DFT results

Task: estimate the DFT-HSE06 result for the magnesium zinc antimonide Mg2ZnSb2 (space group P3m1, no. 156).
Answer: E_form -0.34 eV atom⁻¹

Task: estimate the mBJ result for Cd2Mg2Cs4Sb3As (space group Fmm2, no. 42) (at 2 GPa).
Answer: directional harmonic mean hole mass ⟨1/mh*⟩⁻¹ 0.495 m0

Q: What does DFT-r2SCAN give for PdPbSe2O6 (space group C2/c, no. 15)?
A: The directional harmonic mean hole mass ⟨1/mh*⟩⁻¹ is 1.605 m0.

Task: estimate the DD-RSH-CAM result for AgAlSe2 (space group Pna21) (on the lattice of AgAlS2) (remark: doubtful: a control may not isolate what it is meant to, or may not be quite as described).
Answer: calculated band-gap energy 3.44 eV
In the lab, unstrained AgAlSe2 (chalcopyrite, I-42d) shows a band gap of 2.55 eV.

Q: What does DFT-r2SCAN give for the cadmium mercury sulfide Cd5Hg3S8 (space group P3m1, no. 156)?
A: The electron effective mass m* is 0.09 m0.

Task: estimate the evGW0@r²SCAN result for the barium bismuth oxide Ba3Bi4O9 (space group R32, no. 155).
Answer: calculated band-gap energy 2.28 eV

Q: What does r²SCAN+rVV10 give for W2MoSe3Te3 (space group P3m1, no. 156)?
A: The E_form is -0.16 eV atom⁻¹.

Task: estimate the DFT-r2SCAN result for MoZrCN (space group R3m, no. 160) (at 3 GPa).
Answer: unit-cell edge length a 3.172 Å, unit cell dimension c 15.45 Å, crystallographic density Dx 7.888 g/cm^3, average nearest-neighbor distance 2.206 Å, smallest first-neighbour distance of zirconium 2.264 Å and maximum distance from Zr to its first-shell neighbors 2.265 Å

Q: What does HISS give for the Mo-Ru compound Mo7Ru (space group Im-3m, no. 229) (using the V7Ru cell parameters)?
A: The calculated band-gap energy is 0.00 eV.

Task: estimate the PET-MAD-S 1.6 (machine-learned potential) result for Sn2Hg2SeTe3 (space group R-3m).
Answer: E_form -0.19 eV atom⁻¹

Q: What does DFT-r2SCAN give for the Fe-Ni compound Fe3Ni2 (space group R-3m, no. 166)?
A: The volume is 11.4 A^3/atom.

Q: What does DFT-HSE06 give for Ta2Mn3Al (space group P4/mmm)?
A: The DOS near EF (about ±0.2 eV) is 0.238 states/eV per atom, the spin polarisation in the vicinity of the Fermi level is -61.90 % and the highest spin magnetic moment among all atomic sites is 1.601 μB.